Computed values

Q: What does MACE-MPA-0 (machine-learned potential) give for Ga₃Li [Pm3̄m, no. 221] (cell parameters taken from LuGa₃)?
A: The shear modulus (Hill average) is 10.13 GPa, the Young's modulus (Hill average) is 27.02 GPa, the elastic constant C11 is 41.12 GPa, the elastic constant C12 is 20.19 GPa, the elastic constant C44 is 9.91 GPa and the Poisson's ratio (Hill average) is 0.334.

Q: What does DFT-PBEsol give for Zn₄SeTe₃ [Pmm2, no. 25]?
A: The shear modulus (Hill average) is 24.85 GPa, the Young's modulus (Hill average) is 64.52 GPa, the Poisson's ratio (Hill average) is 0.298, the longitudinal speed of sound in a polycrystal is 3.907 km/s and the transverse speed of sound in a polycrystal is 2.094 km/s.

Q: What does DFT-PBE give for Ba3CdF8 [Pm-3m]?
A: The shear modulus (Hill average) is 12.09 GPa, the Young's modulus (Hill average) is 34.04 GPa, the elastic constant C11 is 101.2 GPa, the elastic constant C12 is 42.07 GPa and the elastic constant C44 is 5.97 GPa.

Task: estimate the PET-MAD-S 1.6+D3(BJ) (machine-learned potential) result for Ru4Ge3Si [R3].
Answer: shear modulus (Hill average) 71.29 GPa, Young's modulus (Hill average) 186.1 GPa, elastic constant C11 272.2 GPa, elastic constant C12 111.4 GPa, elastic constant C13 92.61 GPa and elastic constant C33 293.2 GPa

Q: What does PET-OMAD-S+D3(BJ) (machine-learned potential) give for PbCsI₃ [Pm3̄m, no. 221] (cell parameters taken from CsPbBr₃)?
A: The shear modulus (Hill average) is 14.20 GPa, the Young's modulus (Hill average) is 38.22 GPa, the elastic constant C11 is 106.2 GPa, the elastic constant C12 is 8.98 GPa, the elastic constant C44 is 4.11 GPa and the Poisson's ratio (Hill average) is 0.346.

Task: estimate the Stillinger-Weber (force field) result for cubic CdTe.
Answer: shear modulus (Hill average) 19.92 GPa, Young's modulus (Hill average) 51.71 GPa, energy relative to the wurtzite structure -0.01 meV/atom, Poisson's ratio (Hill average) 0.298, longitudinal speed of sound in a polycrystal 3.435 km/s and transverse speed of sound in a polycrystal 1.843 km/s
Measurements on it find a shear modulus of 14.2 GPa, a Young's modulus of 37 GPa (zincblende), a Poisson's ratio of 0.41 (zincblende), a longitudinal speed of sound of 3.08 km/s and a transverse speed of sound of 1.7 km/s (zincblende, 300 K).

Q: What does PET-OMAD-S (machine-learned potential) give for Ti₇MoN₈ [P2/m, no. 10]?
A: The shear modulus (Hill average) is 148.7 GPa and the Young's modulus (Hill average) is 379.7 GPa.

Task: estimate the PET-MAD-S 1.6 (machine-learned potential) result for MoNbAs₄ [Cm, no. 8].
Answer: shear modulus (Hill average) 79.75 GPa, Young's modulus (Hill average) 195.7 GPa, Poisson's ratio (Hill average) 0.227, longitudinal speed of sound in a polycrystal 5.450 km/s, transverse speed of sound in a polycrystal 3.240 km/s and elastic Debye temperature 409.1 K

Q: What does rigid-ion Morse (force field) give for ZnNiO₂ [Cm, no. 8] (remark: not the ground state)?
A: The shear modulus (Hill average) is 35.69 GPa, the Young's modulus (Hill average) is 99.11 GPa, the highest zone-centre vibration of the computed cell is 661.5 cm⁻¹, the Poisson's ratio (Hill average) is 0.389, the longitudinal speed of sound in a polycrystal is 5.962 km/s and the transverse speed of sound in a polycrystal is 2.546 km/s.

Q: What does DFT-PBEsol give for CaMgCuS3 [P-62m]?
A: The shear modulus (Hill average) is 13.85 GPa, the Young's modulus (Hill average) is 38.71 GPa and the highest zone-centre vibration of the computed cell is 331.3 cm⁻¹.

Q: What does PET-MAD-S 1.6 (machine-learned potential) give for Zn₂BeMgS₄ [R3m, no. 160]?
A: The shear modulus (Hill average) is 32.51 GPa, the Young's modulus (Hill average) is 84.83 GPa, the elastic constant C11 is 120.7 GPa, the elastic constant C12 is 49.26 GPa, the elastic constant C13 is 41.01 GPa and the elastic constant C33 is 148.7 GPa.

Q: What does PET-OMAD-S (machine-learned potential) give for NbTa₂N₃ [Imm2, no. 44] (50% unlike-species pairs, Imm2 ordering)?
A: The shear modulus (Hill average) is 197.8 GPa, the Young's modulus (Hill average) is 489.4 GPa, the Poisson's ratio (Hill average) is 0.237, the longitudinal speed of sound in a polycrystal is 6.666 km/s, the transverse speed of sound in a polycrystal is 3.914 km/s and the elastic Debye temperature is 587.1 K.